Al3As2In2Sb3 (Cm)
functional: DFT-HSE06
remark: doubtful: it includes the strain energy of another functional's geometry
energy relative to the composition-weighted average of In5As2Sb3 and Al5As2Sb3 in their Cm forms: 0.198 meV per atom